DFT results

DFT-PBEsol run on bixbyite In2O3, point defect Si_i, charge state +4 finished: silicon–oxygen distance for the 2 closest oxygen neighbors = 1.63 Å, force constant k of the Si–O stretch (2 nearest O atoms) = 24.9 eV/Å², distance from Si to each of its 3rd to 4th closest O neighbors = 1.66 Å, k_stretch(Si–O) for the 3rd–4th nearest O = 20.7 eV/Å²